Calculated properties

Interstitial Te in La2O2Te in I4/mmm was studied in r2SCAN with HSE06 band edges, where its unpaired electrons (charge +2) equals 0.00, its unpaired electrons (charge +1) equals 1 and its unpaired electrons (charge 0) equals 0.00.
Within r2SCAN with HSE06 band edges, a zinc vacancy in ZnAlAsS in R3m, rhombohedral (remark: further charges may be stable) is found to have a unpaired electrons (charge -1) of 1 and a unpaired electrons (charge -2) of 0.00.
Within r2SCAN with HSE06 band edges, interstitial hydrogen in TiSi2O6 in C2/c, monoclinic (remark: further charges may be stable) is found to have a unpaired electrons (charge +1) of 0.00 and a unpaired electrons (charge 0) of 1.
A substitutional iron impurity at the copper site in sulvanite Cu3VS4 in P-43m, cubic was studied in r2SCAN with HSE06 band edges, where its unpaired electrons (charge +1) equals 4, its unpaired electrons (charge 0) equals 3 and its unpaired electrons (charge -1) equals 2.